- m-HfO2, complex of a S atom occupying an O lattice site and a F atom occupying an O lattice site, charge 0, spin 1/2, on the O site with 3 Hf at a mean 2.08 Å and the O site with 3 Hf at a mean 2.08 Å, about C1 symmetry, nucleus: F with 3 Hf at 2.14 to 2.30 Å, part of the defect, 2.3 Å from the atom with the most spin: DD-PBE0 on HSE06 geometries (remark: this charge is never the stable one) a_iso(¹⁹F) 68.4 MHz, ¹⁹F axial hyperfine parameter (A∥ − a_iso)/2 15.7 MHz, ∫(ρ↑ − ρ↓) dV over the atom's Voronoi cell 0.048 electrons
- quartz-type GeO2, complex of a F atom occupying an O lattice site and a F atom occupying an O lattice site, charge +1, spin 1/2, about C1 symmetry, nucleus: F with 1 Ge at 1.72 Å, part of the defect, 3.2 Å from the atom with the most spin: r²SCAN on HSE06 geometries (remark: this charge is never the stable one; in a test radical the isotropic part was over 25% off the all-electron value) a_iso(¹⁹F) 4.68 MHz, ¹⁹F axial hyperfine parameter (A∥ − a_iso)/2 1.47 MHz
- rutile TiO2, complex of a Mg atom occupying a Ti lattice site and a F atom occupying an O lattice site, charge 0, spin 1/2, about C1 symmetry, nucleus: F with 1 Mg at 2.01 Å and 2 Ti at 2.09 to 2.11 Å, part of the defect, 2.6 Å from the atom with the most spin: r²SCAN on HSE06 geometries (remark: this charge is never the stable one; in a test radical the isotropic part was over 25% off the all-electron value) a_iso(¹⁹F) -10.8 MHz, ¹⁹F axial hyperfine parameter (A∥ − a_iso)/2 -1.66 MHz